{"compound": "hexagonal molybdenum ditelluride", "system": "La incorporated on the Mo sublattice, sublattice concentration 1/8", "method": "PBEsol+SOC", "remark": "doubtful: the moment doesn't fit the electron count, so bands are partly filled on this k-mesh", "net magnetic moment of the simulation cell (spin only) [μ_B]": 2.273, "highest spin magnetic moment among all atomic sites [μ_B]": 0.362, "maximum on-site orbital magnetic moment (absolute value) [μ_B]": 0.047}
{"compound": "Ca3AsP2", "space_group": "P-62m", "system": "neutral Ca-on-As antisite, 36-atom cell", "method": "r2SCAN", "remark": "doubtful", "net magnetic moment of the simulation cell (spin only) [μ_B]": 0.000, "highest spin magnetic moment among all atomic sites [μ_B]": 0.000}